DFT results

Formula	Space group	Theory	Calculated direct gap Eg^dir [eV]	Calculated band gap with SOC [eV]
Ba2 H1 O3 Sc1	#107	HSE06	5.12	4.99